First-principles data

crystal, space group, case, method, result
wurtzite GaN, P63mc, "interstitial H next to interstitial N, charge +1, C1 symmetry", PBEsol at r2SCAN's lattice, distance H···N (to the nearest acceptor that the defect's H faces) 2.038 Å; bond length N-H (at the defect) 1.051 Å
h-BN, -, "interstitial hydrogen atom, at the measured lattice, charge +1, C3v symmetry, atom: the defect's H, with 1 N as neighbours", DFT-r2SCAN, distance H···N (to the nearest acceptor that the N-H faces) 2.5 Å; distance N···N (to the nearest acceptor that the N-H faces) 3.41 Å; angle N-H···N (to the nearest acceptor that the N-H faces) 146 degrees